Calculated properties

Ge5La2Ru3 (Ibam), r2SCAN structure, axes c < a < b by r²SCAN + SOC + Boltzmann transport with a constant mean free path (remark: the same calculation in r2SCAN missed its lab check; so anisotropic that a polycrystal's value can lie far from the mean) -> nH(295 K) from the magnitude of the mean Hall coefficient 0.265 ×10²² cm⁻³, μH(295 K) per nm of mean free path 2.90 cm2/V·s
BC2Sc2 (I4/mmm), r2SCAN structure by HSE06 + Boltzmann transport with a constant mean free path (remark: the same calculation in r2SCAN missed its lab check) -> nH(295 K) from the magnitude of the mean Hall coefficient 41.8 ×10²² cm⁻³, μH(295 K) per nm of mean free path 0.0919 cm2/V·s
B2Ni7Y3 (P63/mmc), r2SCAN structure by PBEsol + Boltzmann transport with a constant mean free path (remark: the same calculation in r2SCAN missed its lab check) -> nH(295 K) from the magnitude of the mean Hall coefficient 1.12 ×10²² cm⁻³, μH(295 K) per nm of mean free path 2.77 cm2/V·s
Sr5Sn3 (I4/mcm), r2SCAN structure by r²SCAN + Boltzmann transport with a constant mean free path (remark: this method missed its lab check; the structure isn't fully relaxed; its Fermi surface is small, so slight doping could change this greatly) -> nH(295 K) from the magnitude of the mean Hall coefficient 0.0536 ×10²² cm⁻³, μH(295 K) per nm of mean free path 3.25 cm2/V·s